At the optB88-vdW level, the point defect In_Zn in tetragonal CaZn2GaAl intermetallic (I-4m2, No. 119) (1/10 substitution) (remark: doubtful: it includes the strain energy of another functional's geometry) shows a substitution energy of 0.30 eV.
At the r2SCAN level, the point defect Se_Ag in stannite-type SnZnAg2S4 (1/10 substitution) shows a substitution energy of 2.35 eV.
At the optB86b-vdW level, the point defect Sn_Sb in hexagonal lanthanum gold antimonide LaAuSb (P6_3/mmc, No. 194) (1/12 substitution) (remark: doubtful: it includes the strain energy of another functional's geometry) shows a substitution energy of 0.47 eV.
According to r2SCAN, the point defect S_Se (site 3 of 6) in monoclinic hafnium selenide Hf2Se3 (Cc, No. 9) (1/24 substitution) has a substitution energy of -0.65 eV.
According to AM05, the point defect Cd_Al (next to 8 Al, 2 Cu and 2 Ti) in tetragonal TiAgCuAl9 intermetallic (P4mm, No. 99) (1/36 substitution) (remark: doubtful: it includes the strain energy of another functional's geometry) has a substitution energy of 0.44 eV.
At the r2SCAN level, In substituting for Sn (site 1 of 4) in Au3CuSn4 (P-3m1) (1 in 24) shows a substitution energy of -0.28 eV.
At the WC level, the point defect Br_P in gallium phosphide GaP (1/16 substitution) (remark: doubtful: it includes the strain energy of another functional's geometry) shows a substitution energy of 2.12 eV.
According to HSE06, the point defect Pb_Si in tetragonal SnZn2SiP4 (I-4, No. 82) (1/5 substitution) (remark: doubtful: it includes the strain energy of another functional's geometry) has a substitution energy of 1.50 eV.
At the mBEEF level, the point defect Ti_Sc (11-fold site) in trigonal scandium ruthenium phosphide Sc6RuP2 (P31m, No. 157) (1/18 substitution) (remark: doubtful: it includes the strain energy of another functional's geometry) shows a substitution energy of 0.55 eV.
According to HSE06, the point defect N_C in cubic vanadium aluminum carbide V3Al2C (P4_132, No. 213) (1/4 substitution) has a substitution energy of -1.21 eV.
At the r²SCAN+D3(BJ) level, the point defect Pd_Al (site 2 of 2) in D022 Al3Ta (1/27 substitution) (remark: doubtful) shows a substitution energy of -0.25 eV.
According to PBEsol, the point defect S_Se (site 1 of 3) in orthorhombic Cu2MgSiSe4 (Pmn2_1, No. 31) (1/16 substitution) has a substitution energy of -0.44 eV.
According to OFR2, the point defect Fe_Rh in cubic rhodium phosphide RhP3 (Im-3, No. 204) (1/8 substitution) (remark: doubtful: it includes the strain energy of another functional's geometry) has a substitution energy of 0.67 eV.
According to HSE06, the point defect Ca_Rb in orthorhombic rubidium iodide RbI3 (Pnma, No. 62) (1/8 substitution) (remark: doubtful: it includes the strain energy of another functional's geometry) has a substitution energy of -0.40 eV.
According to r²SCAN-L, P substituting for O in MoO2 (Fm-3m) (1 in 32) (remark: doubtful: it includes the strain energy of another functional's geometry) has a substitution energy of 6.75 eV.
At the PBEsol level, the point defect Zn_Al in hexagonal scandium aluminum nitride Sc2AlN (P6_3/mmc, No. 194) (1/8 substitution) shows a substitution energy of 0.56 eV.